Calculated properties

| compound | symmetry | theory | plasma frequency [eV] | vF,rms [×10⁵ m/s] | ρλ [×10⁻¹⁶ Ω m²] | smallest principal plasma frequency [eV] | ωp,max [eV] | resistivity scaling figure of merit ρλ for the best axis [×10⁻¹⁶ Ω m²] |
|---|---|---|---|---|---|---|---|---|
| Ba3Pd2ScO9 | P-3m1 | r2SCAN | 1.07 | 1.01 | 47.3 | 0.98 | 1.23 | 35.5 |
| PdRh5Ti6 | #71 | r2SCAN | 4.23 | 3.21 | 10.4 | 3.71 | 5.03 | 7.21 |